DFT results

## aqueous [Pb(NO3)2(H2O)2], roughly pentagonal pyramidal, singlet, ligand bound by 4 O; ligand, in any protonation state: nitrate
ωB97M-V/SMD//B3LYP-D4 with no outer waters results
remark: a structure keeps a stray imaginary mode
lowest Wiberg bond order from Pb to the ligand's O: 0.13
highest Wiberg bond order from Pb to the ligand's O: 0.25
lowest Wiberg bond order from Pb to water: 0.20
highest Wiberg bond order from Pb to water: 0.24

## a free-standing (-111) film of 6 cation layers cut from monoclinic (P21/c) HfO2, bare, doped with 1 Si for Hf per 44 Å² cell, dopants in the second cation layer
PBEsol on r2SCAN+rVV10 geometries results
remark: the same calculation in r2SCAN+rVV10 missed its lab check
segregation energy from the film's middle (negative if favorable): -0.051 eV per Si

## a free-standing (110) film of 10 cation layers cut from rock salt (Fm-3m) ZnO, bare
r2SCAN+rVV10 results
remark: not checked against measurements
surface stress along the cell's 3.01 Å edge (positive if tensile): -2.49 N/m
surface stress perpendicular to the cell's 3.01 Å edge (positive if tensile): 6.83 N/m
magnitude of the shear surface stress along the cell's 3.01 Å edge: 0.01 N/m

## gaseous BMe2(NMe3), name: dimethyl(trimethylamine)boron
ωB97M-V//ωB97X-D3(BJ) results
remark: not checked against measurements
vertical ionization energy: 4.96 eV
adiabatic ionization energy: 4.07 eV

## InGaZnO4 (amorphous, quench rate = 270 K/ps), O atom (bonded to 1 In, 1 Ga and 2 Zn at 1.83 to 2.18 Å), pristine, quenched model 2
LAK on r2SCAN geometries results
remark: such values missed their lab check; a learned potential made the glass
quadrupole coupling C_Q of ¹⁷O: 2.72 MHz

## gaseous germanium tetrachloride (GeCl4), Ge atom (bonded to 4 Cl), isolated molecule
r2SCAN+rVV10 results
bond length Ge-Cl: 2.11 Å

## aqueous-phase reaction of F⁻ with Ge(SiH3)2(OH)-H (SiGe cluster model) that breaks the Ge-H bond, plus 3 explicit H2O, etchant conc. 1 M, proceeding associatively
PBE0-D3(BJ)/SMD//B3LYP-D4 results
remark: this method missed its lab check
Gibbs energy of the reactant complex relative to the separated reactants (25 °C): 23.0 kJ/mol
Gibbs energy of the intermediate relative to the separated reactants (adduct, 25 °C): 49.5 kJ/mol
Gibbs energy of the second transition state relative to the separated reactants (Ge-H breaks and 2 H transfers, 25 °C): 137.5 kJ/mol
Gibbs energy of the product complex relative to the separated reactants (25 °C): 43.1 kJ/mol

## initially bare β-Si3N4(10-10) surface after substitution of 3 F for each of 2.3 N atoms per nm², cell area 1.32 nm²
r2SCAN+rVV10 results
remark: a rebuilt layer, which a real surface needn't reach
mean Bader charge before the modification (surface Si bonded to 1 F of the added atoms): 3.15 e
mean Bader charge after the modification (surface Si bonded to 1 F of the added atoms): 3.24 e
mean length of the intact back bonds to N before the modification (surface Si bonded to 1 F of the added atoms): 1.727 Å
mean length of the intact back bonds to N after the modification (surface Si bonded to 1 F of the added atoms): 1.712 Å

## reaction RhCp(CO)2(g) + 19/4 H2O2(g) → Rh(s) + 3/4 CpH(g) + 13/4 CO2(g) + 5 H2O(g)
optB88-vdW//rev-vdW-DF2 results
remark: this method missed its lab check, putting depositions too far uphill
electronic reaction energy: -15.54 eV
reaction free energy with each gas at 1 bar (200 °C): -17.52 eV
reaction free energy with each gas at 1 bar (300 °C): -17.92 eV
reaction free energy with each gas at 1 bar (400 °C): -18.30 eV

## gas-phase dissociative electron attachment e⁻ + InCl(NMe2)2 → InCl(NMe2)⁻ + NMe2
B2GP-PLYP-D3(BJ)//ωB97X-D3(BJ) results
remark: not checked against measurements
thermochemical threshold energy at 0 K: -0.32 eV

## In-Ga-Zn oxide (amorphous, 2:1:2 metal atomic ratio), O atom (bonded to 1 Ga and 3 Zn; 3.85 Å from the defect) at an O vacancy holding one H (charge -1; as H on metal; the missing O was bonded to 1 In, 1 Ga and 1 Zn; nearest metals Ga at 1.8 Å, Zn at 2.0 Å, In at 2.5 Å, Zn at 3.0 Å and Zn at 3.3 Å)
HSE06 on r2SCAN geometries results
remark: such values missed their lab check; a learned potential made the glass; it may ionize in a larger cell; metals trap two of the electrons, and in HSE06 such forms are almost never as stable as charge +1; includes a lasting rearrangement of the glass
quadrupole coupling C_Q of ¹⁷O: 2.84 MHz

## body-centered cubic Mo, substitutional magnesium impurity (Mg_Mo)
r2SCAN meta-GGA results
remark: the same calculation in PBEsol missed its lab check
relaxation volume: 0.7 Å³
slope of the formation energy with tensile biaxial strain in the (110) plane: -13 meV/%
slope of the formation energy with tensile strain under uniaxial stress along [100]: -6 meV/%

## B interstitial at the Σ3 (111)[1-10] symmetric tilt grain boundary of CsCl-type NiAl, number of solute atoms per unit GB area = 1.76 nm⁻²
r2SCAN + Landauer transport results
remark: this method missed its lab check on pure metals' clean boundaries; may not be converged
specific resistance added to the clean boundary's: 0.010 fΩ m²
specific resistance: 0.709 fΩ m²
mean electron reflection probability: 43.4 %
Landauer conductance per area: 0.6115 ×10¹⁵ S/m²

## pristine Ru(0001), W atom (bonded to 6 C, and to 2 Ru of the surface) of intact adsorbed W(CO)6, coverage 0.99 × 10¹⁴ cm⁻²
PBEsol ΔSCF on r2SCAN+rVV10 geometries results
remark: its lab check passed, but had no case like this; its calibration, in a metal, may not carry over; at best metastable, as a reacted form is lower; less sure for a transition metal in a compound
core-level W 4f7/2 binding energy (from the Fermi level, calibrated to one measured line): 31.31 eV

## Rh(111)/Pca2_1-Hf0.5Zr0.5O2(111)/Rh(111) junction in short circuit, 6 cation planes thick, ordered alloy, fcc Rh strained to fit the film, abrupt single-domain model, polarization counted from cubic fluorite, at the interface that the polarization points toward
r2SCAN+rVV10 results
remark: not checked against measurements
areal density of contacts from the film's Hf to the electrode's Rh: 13.3 per nm²
shortest length of contacts from the film's Hf to the electrode's Rh: 2.91 Å
mean length of contacts from the film's Hf to the electrode's Rh: 3.24 Å

## hydroxylated α-Al2O3(0001) surface (15.3 bridging OH nm⁻²), reaction (O)2AlMe* + H2O → (O)2Al(OH)* + CH4 (co-reactant's ligand exchange; following O-H* + AlMe3 → O-AlMe2* + CH4 and then O-H* + O-AlMe2* → (O)2AlMe* + CH4; the grafted Al is bonded to one Al, two O and one OH of the surface), surface supercell of 1.37 nm²
transition-state theory on rev-vdW-DF2//r2SCAN+rVV10 results
remark: r2SCAN+rVV10 missed its lab check on barriers; a higher saddle may lie on the way
log10 of the rate of crossing the barrier in s⁻¹ (from the gas at 1 Torr, per free site, 100 °C): -6.4
log10 of the rate of crossing the barrier in s⁻¹ (from the gas at 1 Torr, per free site, 200 °C): -4.7
log10 of the rate of crossing the barrier in s⁻¹ (from the gas at 1 Torr, per free site, 300 °C): -3.6
log10 of the rate of crossing the barrier in s⁻¹ (from the gas at 1 Torr, per free site, 400 °C): -2.7
log10 of the rate constant of crossing the barrier in s⁻¹ (from the adsorbed state, 100 °C): -4.0
log10 of the rate constant of crossing the barrier in s⁻¹ (from the adsorbed state, 200 °C): -0.7

## gaseous Ta(OOH)Cl4
ωB97X-D3(BJ) results
dipole moment: 1.57 D

## amorphous-phase Ga2O3, O atom (bonded to 3 Ga; 3.35 Å from the defect) at interstitial H (charge -1; as a hydroxyl; nearest metals Ga at 2.2 Å, Ga at 2.7 Å, Ga at 3.0 Å, Ga at 3.2 Å and Ga at 3.3 Å)
LAK on r2SCAN geometries results
remark: such values missed their lab check; a learned potential made the glass; metals trap two of the electrons, and in HSE06 such forms are almost never as stable as charge +1; includes a lasting rearrangement of the glass
quadrupole coupling C_Q of ¹⁷O: 4.28 MHz

## cleavage of hydrogen from surface-bound CH2N, with HCN and H both staying adsorbed, on tetragonal MoSi2(112) terminated by silicon
optB88-vdW//rev-vdW-DF2 results
remark: not checked against measurements; the surface itself rearranges
reaction energy (each species adsorbed separately): 0.06 eV

## clean (111) facet of Cu2O, ordered monolayer of the carboxylic acid C12H24O2 (R-COOH → RCOO* + H*, R = undecyl, H* on a surface anion), 4.84 × 10¹⁴ molecules/cm², 3 per cell
rev-vdW-DF2 results
remark: a non-stoichiometric surface may be more stable; not every molecule is bonded to the surface; protons moved, so the layer isn't quite the equation's product; includes a rearrangement of the surface
number of gauche bonds in the tails: 0 per cell
mean number of bonds to the surface: 0.67 per molecule
mean bond length from the molecule's O to the surface's Cu: 1.87 Å

## Al2O3/Al0.25Ga0.75N(0001) stack, Al atom (bonded to 3 O at 1.73 to 1.79 Å; 1.9 Å from the defect's centre; 4.6 Å into the amorphous Al2O3 from the interface at the Ga face (0001) of Al0.25Ga0.75N) at an O vacancy (charge +1; spin moment 1 μB; 4.8 Å into the amorphous Al2O3 from the interface at the Ga face (0001) of Al0.25Ga0.75N) in a stack
HSE06 ΔSCF results
remark: atoms' shifts narrowly missed their lab check; one small model of the interface; the glass has partly ordered; the mean of any spin-split line; atoms move off their sites; the frozen core made Al's shifts 12% off in test molecules
core-level Al 2p binding-energy shift (relative to the same atom without the defect): 0.14 eV

## 4H-SiC, titanium interstitial (Ti_i), 4H polytype, charge 0, spin 1, about Cs symmetry, nucleus: Si with 4 C at 1.86 to 1.98 Å and 1 Ti at 2.45 Å, 2.45 Å from the atom with the most spin, mean of 2 alike
r2SCAN on HSE06 geometries results
remark: the ground state is unsure
net spin on the atom (in its Voronoi cell): 0.073 electrons

## the gas-phase reaction Ta((CH3)3CN)(N(CH3)2)3 → TaH((CH3)3CN)(N(CH3)2)2 + CH3NCH2
RPBE//PBE0-D3(BJ) results
remark: the same calculation in ωB97M-V missed its lab check on main-group barriers
activation enthalpy at 298 K (one step): 186.9 kJ/mol

## the gas-phase dissociative ionization e⁻ + SeH(SiMe3) → Se(SiMe3)⁺ + H + 2 e⁻
PBE0-D3(BJ)//ωB97X-D3(BJ) results
remark: not checked against measurements
thermochemical threshold energy at 0 K: 11.57 eV